First-principles data

| crystal | symmetry | system | functional | remark | result |
|---|---|---|---|---|---|
| Fe2PtCo4Ni2 | C2/m | - | PBEsol | - | N(E) within ~0.4 eV of EF 1.103 states/eV per atom; spin polarization around the Fermi energy -49.02 %; largest on-site spin moment 2.642 μB; mixing energy relative to Fe₂PtNi₆ and Fe₂PtCo₆ in the C2/m structure 5.928 meV atom⁻¹ |
| Nb4InSiC2 | P-6m2 | neutral Si-on-In antisite, 32-atom cell | HSE06 | - | N(E) within ~0.4 eV of EF 0.346 states/eV per atom |
| hexagonal Ni₂Pt₃Ba | P6/mmm, #191 | neutral Pt on the Ni site, 36-atom simulation cell | PBEsol | - | N(E) within ~0.4 eV of EF 1.001 states/eV per atom |
| LaCuO3 | R-3c | Zr substituting for Cu, 1 in 8 | PBEsol | - | N(E) within ~0.4 eV of EF 0.266 states/eV per atom |
| Ru7Rh2Pt | P-6m2 | Ag substituting for Ru (site 3 of 4), 4.76% Ag | r2SCAN | - | N(E) within ~0.4 eV of EF 0.994 states/eV per atom |
| Ba5InSi2 | I4/mcm | neutral In vacancy, 32-atom cell | PBEsol | - | N(E) within ~0.4 eV of EF 0.862 states/eV per atom |
| orthorhombic Cu₂La₂O₅ | Pbam, #55 | - | r2SCAN | - | N(E) within ~0.4 eV of EF 0.238 states/eV per atom |
| Pd2AuIn | P4/mmm | Zn substituting for Au, 1 in 8 | r2SCAN | - | N(E) within ~0.4 eV of EF 0.230 states/eV per atom |
| cubic BiSnAg | F4̄3m, #216 | Ca dopant on an Ag site, sublattice concentration 1/8 | PBEsol | - | N(E) within ~0.4 eV of EF 0.390 states/eV per atom |
| rhombohedral Al₈InSr₅ | R3̄m, #166 | Ca dopant on a Sr site (18-fold site), sublattice concentration 1/20 | r2SCAN | - | N(E) within ~0.4 eV of EF 0.416 states/eV per atom |
| rhombohedral ZnIr₃Y₂ | R3̄m, #166 | neutral Ir on the Zn site, 24-atom simulation cell | HISS | - | N(E) within ~0.4 eV of EF 0.506 states/eV per atom |
| hexagonal NbHfN₂ | P6̄m2, #187 | B dopant on a N site (next to 3 Hf and 3 Nb), sublattice concentration 1/24 | r²SCAN+SOC | - | N(E) within ~0.4 eV of EF 0.271 states/eV per atom |
| orthorhombic Zn₃AuBa₂ | Fmmm, #69 | Cd dopant on an Au site, sublattice concentration 1/4 | HSEsol | doubtful: it relaxed to a cell whose proportions differ from the given one's by over 8% | N(E) within ~0.4 eV of EF 0.606 states/eV per atom |
| A15 V3Ir | Pm-3n | Sn substituting for Ir, 1 in 8 | PBEsol | - | N(E) within ~0.4 eV of EF 0.898 states/eV per atom |
| trigonal PtZrHfTe₆ | P3m1, #156 | neutral Te vacancy (site 5 of 6), 36-atom simulation cell | optB88-vdW | - | N(E) within ~0.4 eV of EF 0.329 states/eV per atom |
| CrB-type yttrium monosilicide | - | Sc dopant on an Y site, sublattice concentration 1/16 | r2SCAN | - | N(E) within ~0.4 eV of EF 0.492 states/eV per atom |